Computed values

* SrRh2As2 in I4/mmm, (101) surface, 19.1 Å film: HSE06 work function 4.34 eV
* NbCuSe2 in P63mc, (11-20) surface, 5.3 Å film: r2SCAN work function 4.73 eV
* VIr8, (110)-oriented film, about 11 Å thick ({100} on the underlying cubic axes): SOGGA work function 5.34 eV
* (010) HfTiMo2N4 surface in C2/m, No. 12, 7.2 Å film: PBEsol work function 3.54 eV
* (001) Si3C surface in Cmcm, No. 63, 5.0 Å film: HSE06 (remark: doubtful) work function 4.92 eV
* UPt in Cmcm, (001) surface, 7.9 Å film: r2SCAN (remark: doubtful) work function 3.63 eV
* (10-10) Au2Cu surface in P-62m, No. 189, 13.0 Å film: r2SCAN work function 4.92 eV
* (100) CuZn2Al surface in I4/mmm, No. 139, 5.6 Å film: rev-vdW-DF2 work function 4.66 eV
* Fe3Co2Ni in P3m1, (11-20) surface, 3.7 Å film: HISS (remark: not the ground state; doubtful) work function 3.79 eV
* Rh2Co3Ni in P3m1, (11-20) surface, 7.7 Å film: vdW-DF-cx work function 4.27 eV
* (001) AgCuSb surface in P4/nmm, No. 129, 12.6 Å film: HISS work function 4.73 eV
* (001) Ni8InSn2 surface in Immm, No. 71, 5.5 Å film: PBEsol work function 4.74 eV
* TaPd3, (10-10)-oriented film, about 14 Å thick ({10-10} on the underlying hexagonal axes), with Au for the outermost Pd: WC work function 4.89 eV
* Mg5Zr4 in I4/mmm, (110) surface, 13.9 Å film: r2SCAN work function 3.74 eV
* (100) BaMg2Si2 surface in I4/mmm, No. 139, 13.8 Å film: r2SCAN work function 3.14 eV
* (100) Cu3In surface in I4/mmm, No. 139, 9.5 Å film: r2SCAN work function 4.39 eV